Simulation summary

1. wurtzite GaN [P63mc], S on N's site next to a vacancy of Ga, charge 0, spin 1, about C1 symmetry, nucleus: Ga with 4 N at 1.93 to 1.96 Å, 1.93 Å from the atom with the most spin, the higher in isotropic coupling's size of 2 such: DD-PBE0 on HSE06 geometries (remark: the isotropic part lacks core polarization) isotropic ⁶⁹Ga hyperfine coupling a -48.0 MHz, axial ⁶⁹Ga hyperfine coupling b (A∥ = a + 2b) 0.43 MHz